Computed values

| Formula | Space group | System | Theory | Remark | Result |
|---|---|---|---|---|---|
| Hf2ZrTiO8 | P2 | +1.6% [001] uniaxial strain, lateral dimensions fixed | GGA-PBEsol | doubtful | hole eff. mass (directional harmonic avg.) 3.066 m_e |
| Sr2OsGaO6 | Fm-3m | - | r2SCAN meta-GGA | not the ground state | calculated E_gap 0.7 eV |
| Hf2SSeTe2 | Cm | (100) in-plane biaxial strain of -3%, no out-of-plane cell relaxation | PBE+D3(BJ) | - | density of electronic states g(E) within roughly 0.4 eV on either side of the Fermi level 0.259 states/eV per atom; ΔE vs. the undeformed cell 16.83 meV/atom; mean in-plane normal stress in the tension-positive convention -3.537 GPa |
| Al2PAs | R3m | ε_biax = -1.5% in the (0001) plane | GFN1-xTB (tight binding) | - | ΔE vs. the undeformed cell 4.605 meV/atom; mean in-plane normal stress in the tension-positive convention -2.342 GPa |
| SnMoS4 | Imma | at 1.5 GPa | GGA-PBEsol | - | longest Mo bond length in the first coordination shell 2.414 Å; relative change in volume ΔV/V0 -4.109 % |
| Co4Al3Fe | P4/mmm | - | GGA-PBE | - | length of lattice vector a 5.688 Å; c-axis length 2.885 Å; volumetric mass density 6.626 g/cm³; mean nearest-neighbor separation 2.464 Å; shortest bond length from Co to its first coordination sphere 2.452 Å; longest Co bond length in the first coordination shell 2.885 Å |
| V2Fe7Pb4O17 | P1 | - | PBE+U | - | length of lattice vector a 6.186 Å; unit-cell parameter b 6.260 Å; c-axis length 12.04 Å |
| Li2SbNbO6 | R-3 | -1% [11-20] uniaxial strain | GGA-PBEsol | - | mean transverse strain ε_trans 0.231 % |